Calculated properties

Al6P5N (P31m) by PET-OMat-S (machine-learned potential) → B$_0$ 92 GPa
Al1 Ga2 N2 P1 (I$\bar{4}$m2) by PET-OMat-S (machine-learned potential) → B$_0$ 128 GPa
ordered Sc$_{0.5}$Al$_{0.5}$N (P3m1), (0001) in-plane biaxial strain of -4.5% by DFT-PBEsol → B$_0$ 197 GPa
Al1 Co1 Pt1 Ti1 (P4mm) by PET-OMat-S (machine-learned potential) → B$_0$ 148 GPa